According to DD-r2SCAN, a lutetium–tantalum defect pair (LuHf–TaHf) in monoclinic HfO₂ [P2₁/c] (lowest-energy configuration for each charge state) (remark: not checked against measurements) has a V_rel (q = 0) of 1.2 Å^3, a rate of change of formation energy with (001) in-plane biaxial tensile strain at charge 0 of -20 meV/% and a ∂E_form/∂ε for [100] uniaxial loading with free lateral relaxation, tensile strain positive, charge 0 of -8 meV/%. According to DFT (r2SCAN), Al migration by the vacancy mechanism in AuAl2 [Fm-3m] (self-diffusion, rich limits set by the pure elements or spontaneous vacancies, ignoring other compounds) (remark: this method missed its lab check; diffusion in real samples may be far faster) has a diffusion activation energy at the equilibrium vacancy concentration under Au-rich conditions of 2.27 eV and a diffusion activation energy at the equilibrium vacancy concentration under Al-rich conditions of 3.00 eV. According to PBEsol on r2SCAN geometries, gold diffusion by exchange with a vacancy in orthorhombic TiSi [Pnma] (Si-site substitution plus Si vacancy, b < c < a cell convention, element-rich limits at the elemental phases or spontaneous vacancy onset, ignoring other compounds) (remark: the same calculation in r2SCAN missed its lab check; diffusion in real samples may be far faster) has a diffusion activation energy at the equilibrium vacancy concentration under Ti-rich conditions of 4.24 eV and a diffusion activation energy at the equilibrium vacancy concentration under Si-rich conditions of 5.95 eV. At the HSE06 (partly with r2SCAN force constants) + T-matrix and Boltzmann transport level, V on In's site in wurtzite InN [P63mc] (charge +2, no free-carrier scattering, 1e20 defects/cm³) (remark: the same calculation in r2SCAN missed its lab check on dopants that give free carriers; the defect's scattering is probably a little low; the change in the bonds probably reaches beyond the atoms calculated; from a small supercell, whose images affect the defect strongly) shows an avg. phonon-defect relaxation rate 1/τ_def (f = 0.5 THz) of 0.014 ns⁻¹, an avg. phonon-defect relaxation rate 1/τ_def (f = 1 THz) of 0.23 ns⁻¹, an avg. phonon-defect relaxation rate 1/τ_def (f = 1.5 THz) of 1.4 ns⁻¹, an avg. phonon-defect relaxation rate 1/τ_def (f = 2 THz) of 5.4 ns⁻¹, an avg. phonon-defect relaxation rate 1/τ_def (f = 3 THz) of 45 ns⁻¹ and an avg. phonon-defect relaxation rate 1/τ_def (f = 4 THz) of 76 ns⁻¹. According to hybrid DFT (HSE06), ruthenium replacing zinc (RuZn) in ZnO (charge 0, spin 2, about Cs symmetry, nucleus: O with 3 Zn at 1.95 to 1.96 Å and 1 Ru at 2.19 Å, 2.19 Å from the atom with the most spin, mean of 2 alike) has a Np↑ − Np↓ in the atom's PAW sphere of 0.083 electrons. According to rev-vdW-DF2, the band of the bend of CH bonded to two C and Hf (the 6th highest in wavenumber of 6 such; 6 modes per cell) at the reacting site before the step O-Hf(C5H5)2Cl* + H2O → O-Hf(C5H5)2(OH)* + HCl (earlier: HfCp2Cl2 binds at O-H and loses Cl as HCl) on α-cristobalite SiO₂(101) with a single-silanol density of 4.9 nm⁻² (computational cell 1.6 nm² in area) (remark: not checked against measurements) has an infrared intensity per cell for polarization perpendicular to the surface of 41 km/mol. According to LAK on r2SCAN geometries, an In atom (bonded to 5 O; 3.59 Å from the defect) at interstitial H (charge -1; as H on metal; nearest metals In at 1.8 Å, Zn at 2.0 Å, Ga at 2.7 Å, In at 2.8 Å and Zn at 2.9 Å) in a-InGaZnO (In:Ga:Zn = 3:1:2) (remark: such values missed their lab check, which had only other elements; a learned potential made the glass; usually not the lowest form at this charge; includes a lasting rearrangement of the glass) has a C_Q (e²qQ/h) of ¹¹⁵In of 134 MHz. At the r2SCAN+rVV10 level, the band of the Si-O stretch of OH bonded to Si (one mode per cell) at the reacting site after the step O-H* + MoO2Cl2 → O-MoO2Cl* + HCl on Si(100)-2×1 saturated with one OH and one H per dimer (OH groups aligned on one side of the row) (computational cell 1.2 nm² in area) (remark: the product may have lower forms) shows a mean length of the bonds involved in the stretch of 1.676 Å and a bond-projected interatomic force constant in Cartesian coordinates of 21.7 eV/Å². At the ωB97M(2) with measured sublimation enthalpies level, the reaction WF6(g) + 3 CH3CH(CH3)OH(g) → W(s) + 3 CH3C(CH3)O(g) + 6 HF(g) (remark: the same calculation in ωB97M-V missed its lab check) shows a ΔH_rxn(298 K) of 4.04 eV. At the DFT (r2SCAN) level, an In atom (neighbours O at 2.11, 2.15, 2.29, 2.34 and 2.60 Å; H at 1.94 Å; nearest metal Ga at 3.38 Å; 1.94 Å from the defect) at an O vacancy holding two H (charge 0; as two H on metals; the missing O was bonded to 4 In; nearest metals In at 2.1 Å, In at 2.2 Å, In at 2.4 Å, In at 2.6 Å and In at 3.8 Å) in a-InGaZnO (In:Ga:Zn = 3:1:1) (remark: not checked against measurements; a learned potential made the glass; the structure isn't a minimum in HSE06; with the core hole its sign may differ) shows an initial-state chemical shift of the In 1s binding energy from its mean in the defect-free film of 0.76 eV and an In 1s BE shift (initial state only, same atom, defective minus pristine) of 0.31 eV. At the PW6B95-D3(BJ)//ωB97X-D3(BJ) level, the gas-phase formation of Hf(PH₂)I₃ and HI from HfI₄ and PH₃ by protonolysis (remark: the same calculation in ωB97M-V missed its lab check on transition metals' reaction enthalpies) shows a heat of reaction ΔH at 298 K of 131.4 kJ mol⁻¹. At the PBEsol on r2SCAN+rVV10 geometries level, a rock-salt CaO supercell with 1 of its 16 Ca atoms replaced by Be (space group R3m, zero stress, pseudocubic axes with a ≤ b ≤ c) (remark: not checked against measurements) shows a site-averaged aa component of the Ca Born effective charge tensor of 2.34 e, a mean Born effective charge Z*bb of Ca of 2.34 e, a mean Ca Born charge Z* parallel to the c axis of 2.34 e, a site-averaged aa component of the Be Born effective charge tensor of 1.76 e, a mean Born effective charge Z*bb of Be of 1.76 e and a mean Be Born charge Z* parallel to the c axis of 1.76 e.